First-principles data

| compound | space group | case | method | remark | result |
|---|---|---|---|---|---|
| anatase TiO2 | I41/amd | Zn on Ti's site, charge -2, atom: Ti with 6 O at 1.86 to 2.03 Å, 3.0 Å from the defect | PBEsol ΔSCF on r²SCAN geometries | such values missed their lab check, which had only other elements | EB(Ti 2p) − EB(Ti 2p, perfect crystal) -0.31 eV |
| TiAl | P4/mmm | randomly placed Al vacancies, 2.9 per 100 lattice sites, or 6% of the Al sites | DFT-PBEsol | - | r.m.s. atomic displacement √⟨u²⟩ relative to the lattice sites 0.03 Å; largest principal strain against the perfect crystal at equal volume (in any cell, uncertain by up to 2 points) 1.1 % |
| initially bare Ni(100), after adsorbing 1.0 S per nm² | - | 0.96 nm² cell | rev-vdW-DF2//r²SCAN+rVV10 | r2SCAN+rVV10 missed its lab check on level shifts | vacuum level relative to the Fermi level 5.26 eV; Φ(modified) − Φ(unmodified) 0.06 eV |
| a-InGaZnO4 obtained at a quenching rate of 270 K ps⁻¹ | - | Ga atom (bonded to 4 O; 3.15 Å from the defect) at an O vacancy holding one H (charge -1; as H on metal; the missing O was bonded to 2 In and 1 Ga; nearest metals In at 1.8 Å, Ga at 2.1 Å, In at 2.4 Å, In at 3.5 Å and Ga at 3.5 Å) | HSE06 on r²SCAN geometries | such values missed their lab check; a learned potential made the glass; it may ionize in a larger cell; metals trap two of the electrons, and in HSE06 such forms are almost never as stable as charge +1 | ⁷¹Ga quadrupole coupling constant (C_Q) 30.7 MHz |
| reaction Co(Cp)* → Co* + (Cp)* on Si-terminated CoSi2(111) precovered with 16.1 Si per nm² | - | surface cell area 1.12 nm² | rev-vdW-DF2 | - | cobalt-carbon distance in the activated complex (bond being broken) 2.40 Å; ν‡ (magnitude of the imaginary frequency, fixed slab) 69 cm^-1; net charge on the adsorbate at the saddle point (Bader partitioning) -0.65 e; E_ZPE(TS) − E_ZPE(IS) -0.07 eV |
| monoclinic HfO2 | P21/c | vacancy of O next to interstitial H, charge -1, at a 4-fold site of O, C1 symmetry, local vibrational mode: the 2nd highest of 3 | DFT-r2SCAN | - | H→D isotope shift of the defect's harmonic vibrational frequency -293.1 cm^-1; harmonic isotopic frequency ratio ω_H/ωD (D substituted for the H atom of the defect) 1.347; harmonic wavenumber shift Δν for ¹⁸O-for-¹⁶O substitution at one oxygen atom 2.22 Å from the defect's hydrogen -2.2 cm^-1 |
| adsorbed NHN on W(110) | - | - | rev-vdW-DF2 | - | net adsorbate charge (Bader partitioning of the electron density) -1.36 e; Δφ on adsorption at 1.14 nm² per adsorbate -0.29 eV; highest harmonic wavenumber of the adsorbate 3347 cm^-1 |
| neutral O atom interacting with a neutral Sr atom in vacuum | - | lowest electronic state found, head-on collision, vs. center-of-mass energy | scalar-relativistic CCSD(T) | not checked against measurements | apsis of the collision at 1000 eV 0.4275 Å; apsis of the collision at 3000 eV 0.2774 Å |
| Ge(110)-Cl surface | - | reaction SiH2Cl2(g) + Cl* → H* + SiHCl3(g) (exchange with a surface group; the two bonds swap partners) at a surface Ge atom, 1.36 nm² surface cell | transition-state theory on r²SCAN+rVV10 | not checked against measurements; includes the strain of a crowded layer | lg(r/s⁻¹) per free surface site, gas → TS, 1 Torr, 300 °C -14.8; lg(r/s⁻¹) per free surface site, gas → TS, 1 Torr, 400 °C -12.5; lg(r/s⁻¹) per free surface site, gas → TS, 1 Torr, 500 °C -10.7; log10 of the surface reaction rate constant in s⁻¹, starting from the adsorbed state, at 300 °C -6.8; log10 of the surface reaction rate constant in s⁻¹, starting from the adsorbed state, at 400 °C -4.2; log10 of the surface reaction rate constant in s⁻¹, starting from the adsorbed state, at 500 °C -2.3 |
| Ag at the Σ11 STGB (boundary plane (332), tilt axis [1-10]) in fcc Cu | - | substituted for Cu, areal solute concentration 3.34 atoms/nm² | DFT-r2SCAN | - | smallest distance between two Ag atoms 2.53 Å; shortest Ag-Cu contact 2.65 Å; QTAIM (Bader) atomic charge of the Ag solute -0.06 e; additional expansion perpendicular to the boundary plane vs. the clean boundary 0.12 Å |
| clean TiN(100) surface | - | (1-ethyl-1,4-cyclohexadiene)(ethylbenzene)ruthenium adsorbed on a full inhibitor layer of aniline (bound by aniline → C6H6N* + ½ H2; 4.5 per nm²), 1.78 nm² supercell | r²SCAN+rVV10 | not checked against measurements; its electronic state is in doubt | energy change on adsorption of the intact molecule (negative if bound) -0.60 eV |
| monoclinic ZrO2 | No. 14 | hydrogen interstitial defect (H_{i}), total magnetization (μB): 1 for q = 0, 0 for q = -1, metastable minimum for q = -1 | DFT-HSE06 | one charge is never the lowest (negative U) | (−1/0) charge transition level above the VBM 5.24 eV; (−1/0) charge transition level below the CBM 0.05 eV |
| the reaction Al(hfac)* → Al* + hfac* on Ir(111) | - | hfac: hexafluoroacetylacetonate | harmonic transition-state theory on r²SCAN+rVV10//rev-vdW-DF2 | the same calculation in rev-vdW-DF2 missed its lab check on barriers | lg(k_fwd/s⁻¹) at 200 °C -4.7; lg(k_fwd/s⁻¹) at 300 °C -1.7; lg(k_fwd/s⁻¹) at 400 °C 0.5; log10 of the reverse rate constant in s⁻¹ at 300 °C, per site at unit coverages 9.6 |
| clean C54-TiSi2(001) slab | - | surface Ti atom (bonded to 7 Si, and to N of the adsorbate; 0.2 Å above the adsorbate-free surface's top heavy atom) beside intact adsorbed SiMe3(NMe2), surface coverage 0.64 nm⁻² | r²SCAN on r²SCAN+rVV10 geometries | the thin slab distorts; the surface is metastable, as it has a lower form; a bond of the surface opens | Bader charge on Ti in the ground state 1.33 e; Bader charge on core-ionised Ti, counting the hole's positive charge 0.93 e |
| the gas-phase reaction InMe2(acac) → InMe(acac) + Me | - | acac: acetylacetonato | PBE0-D3(BJ) | not checked against measurements | bond dissociation enthalpy at 298 K 267.4 kJ/mol; reaction entropy ΔSr (298 K, 1 bar) 157 J/(mol K) |
| amorphous Al2O3 with 7.2 OH per 100 Å² of surface | - | reaction [C2H3O2]* + Mo(PhEt)2 → [C2H3O2]Mo(PhEt)* + PhEt (Mo(PhEt)2 = bis(ethylbenzene)molybdenum) at a full inhibitor layer of acetic acid (bound by AcOH + OH* → C2H3O2* + H2O; 5.4 per nm²), 1.11 nm² supercell | HSE06-D3(BJ)//r²SCAN+rVV10 | not checked against measurements; one patch of a glass that a learned potential made; the reference layer relaxed to a lower form; the slab has a lower form | ΔEr for non-interacting reactants going to non-interacting products 1.19 eV |
| the reaction SiCl3I* → SiCl2I* + Cl* on Si-terminated Mo3Si(110) | - | - | harmonic transition-state theory on r²SCAN+rVV10//rev-vdW-DF2 | the same calculation in rev-vdW-DF2 missed its lab check on barriers; an adsorbed state has a lower form, perhaps behind a barrier; DFT didn't follow the whole path | lg(k_fwd/s⁻¹) at 200 °C 10.5; lg(k_fwd/s⁻¹) at 300 °C 10.8; lg(k_fwd/s⁻¹) at 400 °C 11.1 |
| 4H-SiC(0001):H (one Si–H bond per topmost Si) | - | reaction Si-H* + Ru(EtCp)2 → Si-Ru(EtCp)* + EtCpH (Ru(EtCp)2 = bis(ethylcyclopentadienyl)ruthenium), in-plane cell area 0.98 nm², pressure of the gas 10 Pa | transition-state theory on rev-vdW-DF2//r²SCAN+rVV10 | this method missed its lab check on sticking probabilities; a lower path may exist; on the hexagonally stacked one of this polytype's two terraces; the saddle covers only part of the step; the saddle may be that of another motion | log10 of the back-reaction rate constant in s⁻¹ at 250 °C 12.6; log10 of the probability of reaction per gas-surface collision at 250 °C -31.0 |
| B–O bond scission of BO* to B* + O* over the Co/Si termination of CoSi(100) | - | - | RPBE//rev-vdW-DF2 | - | activation energy from the adsorbed reactant 1.67 eV |
| α-cristobalite SiO2(101) with 4.9 single silanols per nm² | - | ordered monolayer of the aminosilane C22H49NSi (O-H* + R-SiMe2(NMe2) → O-SiMe2R* + HNMe2, R = octadecyl), 2.45 molecules per nm², 2 per cell | rev-vdW-DF2 | - | number of tail bonds in the gauche conformation 0 per cell; mean count of surface attachment bonds 1 per molecule; mean bonding distance between silicon in the molecule and oxygen in the surface 1.69 Å |
| aqueous [Ta(O2)2(OH)(H2O)3] complex | - | distorted dodecahedral, singlet, ligand bound by 4 O; ligand, in any protonation state: peroxide | ωB97M-V/SMD//B3LYP-D4 with no outer waters | - | intrinsic atomic orbital partial charge on tantalum 1.92 e; average O2 ligand charge (IAO) -1.03 e; hydroxo ligand charge q(OH) from IAO population analysis -0.46 e; IAO charge per coordinated H2O (avg.) 0.20 e; most positive IAO partial charge among the hydrogen atoms 0.443 e |
| neutral Ti atom interacting with a neutral Ba atom in vacuum | - | collision treated classically, repulsive wall only, lowest state found, as a function of relative translational energy | scalar-relativistic ωB97M-V | not checked against measurements | momentum-transfer cross section at 100 eV 4.75 Å²; momentum-transfer cross section at 300 eV 2.90 Å²; momentum-transfer cross section at 1000 eV 1.49 Å²; momentum-transfer cross section at 3000 eV 0.766 Å² |
| dissociation of adsorbed CH2NH2 into adsorbed CHNH2 and H on the Al/Rh-terminated RhAl(110) surface | - | - | harmonic transition-state theory on rev-vdW-DF2 | this method missed its lab check on barriers | lg(k_fwd/s⁻¹) at 200 °C 7.5; lg(k_fwd/s⁻¹) at 300 °C 8.4; lg(k_fwd/s⁻¹) at 400 °C 9.1; log10 of the reverse rate constant in s⁻¹ at 300 °C, per site at unit coverages 7.0 |
| CH3OH* dissociation to CH2OH* + H* at the (10-11) surface of ruthenium | - | - | harmonic transition-state theory on rev-vdW-DF2 | this method missed its lab check on barriers | lg(k_fwd/s⁻¹) at 200 °C 7.8; lg(k_fwd/s⁻¹) at 300 °C 8.5; lg(k_fwd/s⁻¹) at 400 °C 9.0; log10 of the reverse rate constant in s⁻¹ at 300 °C, per site at unit coverages 4.5; log10 of the reactive uptake coefficient per gas-surface collision at T = 300 °C -0.8 |
| SiH3Cl* → SiH2Cl* + H* on Si-precovered Ni/Si-terminated NiSi(111) (2.6 Si/nm²) | - | surface cell area 1.16 nm² | harmonic transition-state theory on optB88-vdW//rev-vdW-DF2 | the same calculation in rev-vdW-DF2 missed its lab check on clean surfaces' barriers | lg(k_fwd/s⁻¹) at 200 °C 7.8; lg(k_fwd/s⁻¹) at 300 °C 8.4; lg(k_fwd/s⁻¹) at 400 °C 8.8; log10 of the reverse rate constant in s⁻¹ at 300 °C, per site at unit coverages 3.4; log10 of the reactive uptake coefficient per gas-surface collision at T = 300 °C -3.3 |
| a-InGaZnO (In:Ga:Zn = 2:1:1) | - | interstitial H (charge 0; as H on metal; nearest metals Zn at 1.7 Å, In at 2.1 Å, Zn at 2.6 Å, In at 2.8 Å and In at 3.0 Å) | DFT-r2SCAN | not checked against measurements; a learned potential made the glass; the structure isn't a minimum in HSE06; this form is never the stable one in HSE06 | rms EPR linewidth ΔB_rms (whole pattern, In, Ga and H hyperfine structure) 18.5 mT; rms width of the whole ESR spectrum from In, Ga and H hyperfine coupling with the dominant nucleus omitted 13.6 mT; PR_spin (fraction of cell, ≈170 atoms) 0.050 |
| diamond cubic Si | Fd-3m | interstitial Ge, in its lowest form at each charge | DD-r²SCAN | - | triply degenerate eigenvalue of the elastic dipole tensor (q = +2, EF = Ev, > 0 for dilatation of the crystal) 9.9 eV |
| β-Si3N4 | - | silicon-site titanium neighboring a hydrogen interstitial defect (Ti_{Si}–H_{i}), Cs geometry, charge q = -1 | PBEsol at r²SCAN's lattice | - | H-Ti bond distance at the defect site 1.741 Å |
| C2/m β-Ga2O3 with 8.33% Sn-for-Ga substitution (3.2×10²¹ dopants per cm³) | - | periodic neutral impurity centers of C1h symmetry, 6 O in the first coordination shell, pristine r2SCAN lattice vectors, non-SOC calculation | LAK on r²SCAN geometries | the same calculation in HSE06 missed its lab check | theoretical ΔEg (undoped host, same electron density, jellium background) -0.023 eV; blue shift of the absorption edge of the undoped host at the same electron concentration in jellium 1.880 eV; electron effective mass from the plasma frequency (undoped host in jellium, same n) 0.585 m_e; bare free-carrier plasmon energy of the impurity-free host with the same number of added electrons in jellium 2.73 eV |
| AlNi | No. 221 | nickel self-interstitial (Ni_{i}) | RPBE + dilute-defect thermodynamics | not checked against measurements; a host atom left its site as it relaxed; may not be converged with the cell's size | effective defect formation energy in the stoichiometric compound at low temperature 3.80 eV |
| a-InGaZnO (In:Ga:Zn = 1:4:1) | - | In atom (with a share of the trapped electrons; neighbours O at 2.10, 2.13 and 2.59 Å; nearest metal In at 2.88 Å; 2.77 Å from the defect) at interstitial H (charge -1; as a hydroxyl; nearest metals Ga at 2.6 Å, In at 2.7 Å, In at 2.8 Å, In at 2.9 Å and Zn at 2.9 Å) | DFT-r2SCAN | a learned potential made the glass; metals trap two of the electrons, and in HSE06 such forms are almost never as stable as charge +1; includes a lasting rearrangement of the glass | number of s electrons gained within the atom's sphere on introducing the defect 0.28 |
| SnCl4 adsorbed on a free monolayer of MoS2 | - | coverage 0.72 per nm², intact | r²SCAN+rVV10 | - | Bader net charge on the adsorbed molecule or its fragments -0.01 e; adsorption-induced change in vacuum level, ΔE_vac -0.01 eV |